DFT results

Task: estimate the r²SCAN+rVV10 result for Cs₂SnGeCl₆ [Fm3̄m].
Answer: theoretical density 3.59 g/cm³, formation energy with respect to competing phases 54 meV atom⁻¹ and cohesive energy (E_coh) 3.34 eV atom⁻¹

Q: What does PBEsol give for KLaCo4P4 [P4/mmm]?
A: The theoretical density is 5.51 g/cm³ and the electronic density of states at the Fermi level N(E_F) is 0.68 per eV per atom.

Task: estimate the PBE result for CrPd₃Zn₂ [P4/mmm].
Answer: theoretical density 9.57 g/cm³, formation energy with respect to competing phases 42 meV atom⁻¹, cohesive energy (E_coh) 3.29 eV atom⁻¹ and electronic density of states at the Fermi level N(E_F) 0.65 per eV per atom

Task: estimate the r²SCAN result for GaPaCl6 [R3].
Answer: theoretical density 3.11 g/cm³ and cohesive energy (E_coh) 3.93 eV atom⁻¹